- isolated Ta adatom on strained Cu(100) (in-plane ε_xx = ε_yy = −1.5%): PBEsol (remark: the same calculation in r2SCAN+rVV10 missed its lab check on metal adatoms; functionals disagree on its spin) adatom adsorption energy E_ads (gas-phase atom as zero, negative if bound) -5.256 eV